bare Ru(0001) versus amorphous InGaZnO4 with 6.9 OH per nm², initial uptake of bis(cyclopentadienyl)ruthenium with no inhibitor, precursor at 10 Pa by transition-state theory on r²SCAN+rVV10 (no better than guessing on published processes) (remark: this method missed its lab check on sticking probabilities; first steps on ideal surfaces, not a film's selectivity; one patch of a glass that a learned potential made; the slab has a lower form; this approach missed its lab check on selectivity; uptake on Ru(0001) may be too high) => log10 of the uptake rate on Ru(0001) over that on InGaZnO4 (150 °C) 16.5, log10 of the uptake rate on Ru(0001) over that on InGaZnO4 (250 °C) 13.9, log10 of the uptake rate on Ru(0001) over that on InGaZnO4 (350 °C) 12.3